Within mBEEF, a (10-10)-oriented NiAs-type NbS surface (11.3 Å thick) is found to have a work function of 4.09 eV. a (11-20)-oriented hexagonal La2PdCuGe2 surface [P-6m2, no. 187] (8.6 Å thick) was studied in r²SCAN+SOC, where its work function equals 3.80 eV. a (001)-oriented tetragonal La2IrRhB2N2 surface [P-4m2, no. 115] (7.5 Å thick) was studied in rev-vdW-DF2, where its work function equals 2.43 eV. Within r²SCAN+rVV10, the (100) surface of Ni5Al3 [Pbam] (12.4 Å film) is found to have a work function of 4.50 eV. A (100) thin film of HfGe2BiO8 (slab thickness of about 10 Å) was studied in vdW-DF2, where its work function equals 7.08 eV. a (110)-oriented tetragonal ScAg2Zn surface [P4mm, no. 99] (11.7 Å thick) was studied in DFT-PBEsol, where its work function equals 4.07 eV. a (110)-oriented tetragonal Pt4Cu surface [I4/m, no. 87] (8.6 Å thick) was studied in v2-sregTM, where its work function equals 5.42 eV. Within MS1, a (11-20)-oriented rhombohedral SrNiCu2 surface [R3m, no. 160] (8.2 Å thick) is found to have a work function of 3.25 eV.